First-principles data

formula & space group & case & theory & remark & integrated spin magnetization in the atom's Voronoi volume [electrons] \\
\hline
monoclinic hafnium oxide & P21/c & lead-on-hafnium substitution, charge -1, spin 1/2, about C1 symmetry, nucleus: Pb with 7 O at 2.16 to 2.46 Å, part of the defect and with the most spin & DD-PBE0 on HSE06 geometries & this charge is never the stable one & 0.340 \\